## KVTe3 [C2221]
HSE06 hybrid DFT results
remark: without LO-TO splitting
ω_max(Γ): 314 1/cm

## rhombohedral graphite (C) [R-3m], -2.4% biaxial strain in the (0001) plane, other dimensions held
rev-vdW-DF2 results
total energy per atom referenced to zero strain: 42.33 meV atom⁻¹
mean biaxial stress (tension positive): -33.53 GPa

## hexagonal LaCu2Ga3 [No. 191]
PET-OMat-S (machine-learned potential) results
lowest ω_opt(Γ) (< 0 if imaginary): 71.01 1/cm

## monoclinic Sr2Si2As3P [No. 5]
DFT (PBEsol) results
remark: doubtful
ε_∞ (isotropic average): 11.19
direction-averaged n(0): 3.345

## monoclinic HgMgZnS3 [No. 8]
r2SCAN+D4 results
electron effective mass: 0.18 m_0

## monoclinic Au2Ge2BiSb [No. 6], -0.5% uniaxial strain along [001]
r2SCAN+SOC results
near-Fermi-level density of states (DOS, window half-width ≈ 0.2 eV): 0.430 states/eV per atom

## tetragonal Hf3TaPd2 [No. 99]
DFT-LDA results
remark: doubtful: it includes the strain energy of another functional's geometry
formation energy from the elements: -0.40 eV atom⁻¹

## orthorhombic KTlSeS [No. 46], +0.75% uniaxial strain along [010]
r2SCAN meta-GGA results
V/N: 28.2 Å³/atom

## tetragonal SrGa3Si [No. 107]
HSE06 hybrid DFT results
formation energy from the elements: -0.33 eV atom⁻¹

## tetragonal Cu2AlTlSe4 [No. 82]
HSE06 hybrid DFT results
calculated E_gap: 0.71 eV

## hexagonal WAlB4 [No. 191]
DFT (PBEsol) results
compression modulus: 243 GPa

## monoclinic Hg2Cd2Se3Te [No. 6], -1.5% biaxial strain in the (100) plane
Stillinger-Weber (force field) results
V/N: 28.8 Å³/atom